* Ni$_{4}$Ta$_{3}$ (space group I4/mmm, #139), (110)-plane biaxial strain: +0.8%: SevenNet-l3i5 (machine-learned potential) energy relative to the unstrained structure 1.774 meV atom⁻¹, mean in-plane normal stress in the tension-positive convention 2.559 GPa